First-principles data

According to PBEsol+DMFT, fluorite-type nickel disilicide has a largest lasting moment of a d shell in the paramagnet of 0.039 μB and a largest instantaneous moment of a d shell of 0.975 μB.
At the r2SCAN level, ordered Sn0.5Ge3.5C (I-4m2) shows a formation energy of 0.55 eV/atom.
According to SOGGA11, Pd on the In site in Ti2InN (P6_3/mmc) (1 in 8) has a density of states within about 0.4 eV of the Fermi level of 0.561 states/eV per atom.
At the r2SCAN+D4 level, Li on the Si site (site 2 of 2) in kyanite (Al2SiO5) (1 in 8) (remark: doubtful: the cell isn't fully relaxed) shows a net spin moment of the cell of 3 μB and a largest spin moment on one atom of 0.717 μB.
According to LDA, a neutral vacant S site (site 2 of 6) in Mg3Cd2HgS6 (Cm) (36-atom cell, from the pure elements) (remark: doubtful: it includes the strain energy of another functional's geometry) has a formation energy of 2.64 eV.
According to r2SCAN, Sn on the S site in Cu3AsS4 (I-42m) (1 in 16) has a substitution energy of 1.47 eV.
According to r2SCAN, W substituting for Sn in chalcopyrite ZnSnP2 (I-42d) (1 in 8) has a net spin moment of the cell of 2 μB and a largest spin moment on one atom of 1.045 μB.
At the r2SCAN level, the (11-20) surface plane of LaPdGaAl (R3m) (8.5 Å film) shows a mean distance to the nearest neighbour of 2.672 Å, a distance between the film's outermost nuclei of 6.514 Å and a shortest distance between two atoms of 2.472 Å.
At the r2SCAN+rVV10 level, FePtNi4 (P2/m) shows a density of states within about 0.4 eV of the Fermi level of 0.794 states/eV per atom, a spin polarisation near the Fermi level of -65.13 % and a largest spin moment on one atom of 3.280 μB.
At the LDA level, Cu substituting for Al (next to 6 Al and 8 Ru) in Ru2Al3 (I4/mmm) (1 in 15) shows a density of states within about 0.4 eV of the Fermi level of 0.397 states/eV per atom.
According to revM06, a neutral Se interstitial in SnGe7Se7Te (Pmm2) (32-atom cell) has a calculated widest gap near the Fermi level of 1.464 eV and a calculated gap between filled and empty levels of 1.464 eV.
At the r2SCAN level, a neutral vacant Si site (site 3 of 5) in ordered W0.8Mo0.2GeSi (Cm) (30-atom cell) shows a mean outward shift of the defect site's first shell of neighbours of -0.024 Å and a largest shift of a host atom of 0.223 Å.
At the rVV10 level, Y on the Sb site in SnSb2Te4 (R-3m) (1 in 8) shows a substitution energy of -3.04 eV.
According to HSE06, the (0001) surface plane of Fe2Co2Ge (R-3m) (12.4 Å film) has a density of states within about 0.2 eV of the Fermi level of 0.361 states/eV per atom, a spin polarisation near the Fermi level of -43.43 % and a largest spin moment on one atom of 3.314 μB.
According to r2SCAN, Al on the Si site (next to 2 Hf, 5 Si, 2 Ti and 1 Zr) in ordered Hf0.5Zr0.25Ti0.25Si2 (C222) (6.25% Al) has a lattice constant a of 8.556 Å, a lattice constant b of 8.863 Å, a lattice constant c of 5.004 Å, a mean distance from the doped site to its 10 nearest neighbours of 2.783 Å and a change in volume per atom of 1.014 %.
According to HSE06, Sc2Cu4Al5Ga (Cmmm) has a volume of 15.7 Å³/atom.
At the HSEsol level, Sr3MnN3 (P63/m) shows a largest spin moment on one atom of 1.673 μB.
At the HSE12s level, a nanosheet of PtSnMoS6 (P312) (1 layer) shows a calculated smallest direct gap of 0.642 eV.
According to EAM (force field), Fe5PtPd4 (P4/mmm) has an elastic constant C44 of 86.40 GPa, a Poisson's ratio (Hill average) of 0.360, a longitudinal speed of sound in a polycrystal of 4.758 km/s, a transverse speed of sound in a polycrystal of 2.228 km/s and an elastic Debye temperature of 315.6 K.
At the SCAN+rVV10 level, the (101) surface plane of YAg8 (I4/mmm) (7.6 Å film) (remark: doubtful: it includes the strain energy of another functional's geometry) shows a surface energy of 1.18 J/m2.
At the r2SCAN level, Zr on the Nb site (site 2 of 2) in Ta3Nb2Mo2P7 (P3m1) (1 in 6) shows a lattice constant a of 3.305 Å, a lattice constant c of 23.03 Å, a mean distance from the doped site to its 6 nearest neighbours of 2.600 Å and a change in volume per atom of 0.772 %.
According to PET-OMat-S (machine-learned potential), Fe on the S site in indium monosulfide (Pnnm) (1 in 16) has a substitution energy of 3.52 eV.
At the PBEsol level, a neutral vacant Cu site (site 2 of 4) in Mg3YCu8 (Cm) (36-atom cell) shows a density of states within about 0.4 eV of the Fermi level of 0.468 states/eV per atom.
According to HSE06, the (100) surface of TiTa2Nb2 (C2/m) (6.7 Å film) (remark: doubtful: it includes the strain energy of another functional's geometry) has a surface energy of 2.93 J/m2.